Computed values

- lead hexachloroplatinate (space group R-3m): SevenNet-l3i5 (machine-learned potential) (remark: doubtful: it relaxed to a cell whose proportions differ from the given one's by over 8%) B_0 15 GPa
- ordered CdS₀.₈Te₀.₂ (space group R3m): Stillinger-Weber (force field) B_0 58 GPa